{"formula": "NaSr3Mg4Rh2", "sg": "Pm", "case": "wavelength: 633, thickness: 10", "xc": "r²SCAN", "minimum plasma energy over polarizations [eV]": 2.88, "second-highest principal plasma energy divided by the highest": 0.94, "R(633 nm) [%]": 60, "localized surface plasmon resonance quality factor −ε1/ε2 at 633 nm": 0.75, "lightness in CIE L*a*b* colour space": 81, "CIE a*": 0.00}